{"formula": "Ra2Sn", "sg": "Fm-3m, No. 225", "case": "(111) face, 19.6 Å thick", "xc": "LDA+SOC", "N(E) within ~0.2 eV of EF [states/eV per atom]": 0.517}
{"formula": "Cs2CdNiF6", "sg": "Fm-3m", "case": "neutral Cs vacancy, 30-atom cell", "xc": "GGA-PBEsol", "remark": "not the ground state", "cell spin magnetic moment [Bohr magnetons]": 7, "largest single-site spin moment (m_max) [Bohr magnetons]": 1.850}
{"formula": "CaZnGa3", "sg": "I-4m2, No. 119", "case": "(100) face, 4.2 Å thick", "xc": "GGA-PBEsol", "surface energy σ [J m⁻²]": 0.96}
{"formula": "LaCu2GaGe", "sg": "I4mm, No. 107", "case": "Ga_{La}^{×}, pure-element reservoirs, 25-atom supercell", "xc": "PET-MAD-S 1.6 (machine-learned potential)", "defect formation energy [eV]": 3.73}
{"formula": "PdCuAgAu5", "sg": "C2/c, No. 15", "xc": "r²SCAN", "ρ_calc [g/cc]": 15.89, "average nearest-neighbor distance [Å]": 2.781, "lattice parameter β (conventional cell) [degrees]": 91.39, "average nearest-neighbor distance around Au (CN = 12) [Å]": 2.882, "average nearest-neighbor distance around Ag (CN = 12) [Å]": 2.859}
{"formula": "In4NP2As", "sg": "Pmm2, No. 25", "xc": "r²SCAN", "lattice parameter a [Å]": 4.043, "lattice constant b [Å]": 8.177, "lattice constant c [Å]": 5.657}
{"formula": "In2Al4As3Sb3", "sg": "P1, No. 1", "case": "P_{As} (next to 3 Al and 1 In), 1 out of 6", "xc": "MS2", "remark": "doubtful: it includes the strain energy of another functional's geometry", "substitutional energy [eV]": -0.02}
{"formula": "CeTeCl", "case": "(001)-oriented film, thickness of about 8 Å, with substitution of the outermost Te by Se", "xc": "HSE", "net magnetic moment μ [Bohr magnetons per atom]": 0.33}
{"formula": "Ba5Cr5O14", "sg": "P-3m1", "case": "W substituting for Cr (site 3 of 3), 1 in 5", "xc": "r²SCAN", "remark": "not the ground state; doubtful", "substitutional energy [eV]": 0.48}
{"formula": "ordered GaP0.8Sb0.2", "sg": "I-4, No. 82", "case": "(100) face, 13.2 Å thick", "xc": "GGA-PBEsol", "electron affinity (EA) [eV]": 3.74}
{"formula": "LaInOSe2", "sg": "P4/nmm, No. 129", "xc": "N12", "remark": "doubtful: it includes the strain energy of another functional's geometry", "ΔHf [eV atom⁻¹]": -1.75}
{"formula": "LaRuSn3", "sg": "I4mm, No. 107", "case": "(100) face, 7.1 Å thick", "xc": "r²SCAN", "WF [eV]": 4.09}